We ran r2SCAN on orthorhombic cesium nickel oxide Cs<sub>3</sub>NiO<sub>3</sub> (space group Cmcm) and found that its net magnetization is 0.00 Bohr magnetons per atom.